{"compound": "ZnLiFrPo2", "space_group": "I-4m2, tetragonal", "system": "substitutional antimony on the polonium site (Sb(Po)), sublattice concentration 1/10", "method": "PBEsol", "M_tot per cell [μ_B]": 0.964, "maximum atom-resolved spin moment [μ_B]": 0.235}
{"compound": "VNbO5", "space_group": "Pnma, orthorhombic", "system": "substitutional phosphorus on the oxygen site (P(O)) (site 4 of 4), sublattice concentration 1/20", "method": "r²SCAN", "M_tot per cell [μ_B]": 1, "maximum atom-resolved spin moment [μ_B]": 0.430}
{"compound": "Al4P3As", "space_group": "Amm2, orthorhombic", "system": "neutral phosphorus-site vacancy (V(P)) (site 1 of 4), supercell of 32 atoms", "method": "vdW-DF-C09", "remark": "doubtful", "M_tot per cell [μ_B]": 0.962}
{"compound": "tetragonal scheelite BiVO4", "space_group": "I41/a", "system": "Zr substituting for Bi, 1 in 4", "method": "r2SCAN-L", "M_tot per cell [μ_B]": 1, "maximum atom-resolved spin moment [μ_B]": 0.817}
{"compound": "scheelite-type scandium orthovanadate", "system": "substitutional rhenium on the vanadium site (Re(V)), sublattice concentration 1/8", "method": "BLYP+U", "M_tot per cell [μ_B]": 1.999, "maximum atom-resolved spin moment [μ_B]": 1.287}
{"compound": "NaRb2As", "space_group": "P6_3/mmc, hexagonal", "system": "substitutional germanium on the arsenic site (Ge(As)), sublattice concentration 1/8", "method": "r²SCAN", "M_tot per cell [μ_B]": 1.007}
{"compound": "ScCsS2", "space_group": "R3m, rhombohedral", "system": "substitutional antimony on the sulfur site (Sb(S)) (site 2 of 2), sublattice concentration 1/14", "method": "LDA", "M_tot per cell [μ_B]": 0.998, "maximum atom-resolved spin moment [μ_B]": 0.224}
{"compound": "LT-PtTiGe", "system": "substitutional nickel on the titanium site (Ni(Ti)), sublattice concentration 1/8", "method": "PBEsol", "remark": "doubtful: the moment doesn't fit the electron count, so bands are partly filled on this k-mesh", "M_tot per cell [μ_B]": 1.597, "maximum atom-resolved spin moment [μ_B]": 0.819}